First-principles data

WSi2(213) surface in No. 139, axes: 3.2 × 3.2 × 7.9 Å; RPBE//rev-vdW-DF2 (remark: not checked against measurements); γ_surf: 2.3 J m-2
WAl5(10-10) surface in No. 182, outer planes as cut: Al4/Al3W/Al3W/Al4 at depths of 0.0/1.4/2.8/4.2 Å; rev-vdW-DF2 (remark: not checked against measurements); γ_surf (at mid-range chemical potentials): 1.5 J m-2; γ_surf (Al-poor limit): 1.6 J m-2; γ_surf (Al-rich limit): 1.4 J m-2